{"compound": "initially bare Ru(10-10), after adsorbing 17.4 O per nm²", "system": "0.92 nm² cell", "method": "r²SCAN+rVV10", "remark": "a rebuilt layer, which a real surface needn't reach; from a provisional projection; r2SCAN+rVV10's magnetism here may be an artefact", "pre-modification mean ICOHP of the Ru-Ru back bonds that survive, at surface Ru that becomes bonded to 1 added O [eV]": -1.50, "bond-averaged ICOHP for intact back bonds from surface Ru with 1 added O to neighboring Ru, after modification [eV]": -1.44}
{"compound": "polar orthorhombic (Pca21) Hf0.5Zr0.5O2 with Yb on 12.5% of the cation sites and compensating vacancies on 3.12% of the O sites", "system": "stress-free, one quasi-random Hf14Zr14Yb4O62 cell, single domain, axis 1 the long one and 3 along the polarization as counted from fluorite", "method": "DFT-PBEsol", "remark": "not checked against measurements", "elastic stiffness C44 [GPa]": 69, "elastic stiffness C55 [GPa]": 59, "elastic stiffness C66 [GPa]": 94}
{"compound": "silicon carbodiimide nitride", "space_group": "Aea2", "system": "lithium in an interstitial position (Li_i), each chemical potential set to the energy per atom of the pure element", "method": "rev-vdW-DF2 with HSE06 band edges", "remark": "a lower state may be missing; not checked against measurements", "energy of defect formation with the Fermi level at the gap centre [eV]": -0.95, "favored charge state for the Fermi level at the gap center [e]": 1}
{"compound": "polar orthorhombic (Pca21) Hf0.5Zr0.5O2 with Y on 6.25% of the cation sites, compensating vacancies on 1.56% of the O sites and uncompensated vacancies on 1.56% of the O sites", "system": "stress-free, one quasi-random Hf15Zr15Y2O62 cell", "method": "DFT-HSE06", "remark": "not checked against measurements", "calculated band gap Eg (counting any defect levels) [eV]": 2.04}
{"compound": "the reaction MoNCl2* + H* → MoNCl* + HCl* on Mo/N-terminated β-Mo2N(001)", "method": "RPBE//rev-vdW-DF2", "remark": "probably too high; no saddle, and the path may rise further", "activation energy along the proposed path, from separately adsorbed reactants [eV]": 2.32}
{"compound": "zinc blende GaN with Zn on 4.17% of the cation sites and Hf on 4.17% of the cation sites", "system": "stress-free, one quasi-random Ga44Zn2Hf2N48 cell", "method": "DFT-PBEsol", "remark": "not checked against measurements", "relative energy with respect to the wurtzite phase [meV per formula unit]": 21.9}
{"compound": "model SiOCH: methylated a-SiO2, 2.8 Si-CH3 nm⁻², 1.4 OH nm⁻²", "system": "H2 adsorbed on a full inhibitor layer of hexamethyldisilazane (bound by SiMe3(NHSiMe3) + H* → SiC3H9* + SiC3H11N; 0.7 per nm²), 1.45 nm² supercell, gas pressure 10 Pa", "method": "transition-state theory on ωB97M-V//r²SCAN+rVV10", "remark": "r2SCAN+rVV10 missed its lab check on layers' densities and losses; one patch of a glass that a learned potential made; the slab may have a lower form", "log10 θeq of the intact molecule at 250 °C, neglecting reactions": -7.7}
{"compound": "Ge(110) surface covered with adsorbed chlorine", "system": "reaction SiCl2(g) + Cl* → SiCl3* (insertion in a surface bond) at a surface Ge atom, 1.36 nm² surface cell", "method": "ωB97M-V//r²SCAN+rVV10", "remark": "not checked against measurements; includes the strain of a crowded layer", "precursor-state adsorption energy before reaction (negative = bound) [eV]": -0.41, "reaction energy relative to the separated reactants [eV]": -1.55}
{"compound": "non-crystalline In–Ga–Zn oxide with [In]:[Ga]:[Zn] = 1:1:4", "system": "O atom (neighbours Zn at 1.94 Å (which has 4 O), Zn at 1.95 Å (4 O), Zn at 2.01 Å (4 O), Zn at 2.02 Å (3 O); 2.6 Å from the defect) at an O vacancy (charge 0; the missing O was bonded to 1 In and 3 Zn; nearest metals Zn at 1.5 Å, Zn at 1.7 Å, In at 1.9 Å, Zn at 2.5 Å and Zn at 3.6 Å)", "method": "DFT-r2SCAN", "remark": "not checked against measurements; a learned potential made the glass; with the core hole its sign may differ", "initial-state ΔBE(O 1s) vs. the O mean in the defect-free film [eV]": -0.04, "O 1s binding energy shift without final-state effects, relative to the same atom in the absence of the defect [eV]": 0.38}
{"compound": "H-terminated Si(001)-(2×1) with one subsurface C atom directly below the reaction site", "system": "reaction SiH4(g) + H* → SiH3* + H2(g) (exchange with a surface group; the molecule's Si atom gives one of its own H atoms to the leaving group, and takes the surface's) at a surface Si atom, 2.36 nm² surface cell", "method": "r²SCAN+rVV10", "bond distance of the new Si-Si bond in the product state [Å]": 2.35, "Si-H bond length of the newly formed bond in the product [Å]": 1.49}
{"compound": "MoHCp2 adsorbed on Si-terminated Mo3Si(110)", "method": "optB88-vdW//rev-vdW-DF2", "remark": "the same calculation in rev-vdW-DF2 missed its lab check", "formation energy (reference species: Mo(s), CH4(g), H2(g)) [eV]": 10.32}
{"compound": "reaction Rh(hfac)(CO)2* → Rh(CF3C(O)CC(CF3)O)(CO)2* + H* on Rh(211)", "system": "hfac: hexafluoroacetylacetonate", "method": "optB88-vdW//rev-vdW-DF2", "remark": "this method puts whole depositions too far uphill", "ΔE_rxn (species adsorbed separately) [eV]": -0.08}
{"compound": "gas-phase formation of Zn(C2H5)(HCOO) and C2H6 from Zn(C2H5)2 and HCOOH by protonolysis", "method": "ωB97X-D3(BJ)", "ΔS‡ (298 K, 1 bar, singlet path, vs. separated reactants) [J/(mol K)]": -170.9, "ZPE contribution to ΔH‡ relative to the separated reactants on the singlet surface [kJ/mol]": -7.1}
{"compound": "clean TiN(100) surface", "system": "reaction HfCpCl3 → Hf(C5H5)Cl2* + Cl* (HfCpCl3 = trichloro(cyclopentadienyl)hafnium), 1.16 nm² supercell", "method": "r²SCAN+rVV10", "Hf–Cl separation at the saddle point for the bond that breaks [Å]": 3.48, "lower bound on the saddle-point imaginary frequency [cm-1]": 59, "ΔZPE‡ relative to the separated reactants [eV]": 0.01}
{"compound": "hydroxylated wurtzite ZnO(0001), with 5.6 bridging OH per nm²", "system": "C atom (bonded to 3 H and C) of intact adsorbed acetic acid, coverage 0.92 per nm²", "method": "r²SCAN+rVV10", "remark": "the slab has an unscreened polarization field; at best metastable, as a reacted form is lower; a bond of the surface opens", "internuclear distance of the carbon-hydrogen bond [Å]": 1.09, "interatomic distance between bonded C atoms [Å]": 1.52, "vertical position with respect to the top non-H surface atom prior to adsorption [Å]": 2.6}
{"compound": "isolated Ni atom adsorbed on the bare Ta termination of θ-TaN(0001)", "method": "rev-vdW-DF2", "adatom–Ta bond length (shortest) at the most stable site [Å]": 2.49, "adsorption height at the most stable site, measured from the clean surface's topmost atom [Å]": 1.81, "Bader charge q in the most favorable site [e]": -0.56, "adatom local spin magnetic moment, magnitude, by Hirshfeld analysis at the energetically most favorable site [μB]": 0.00}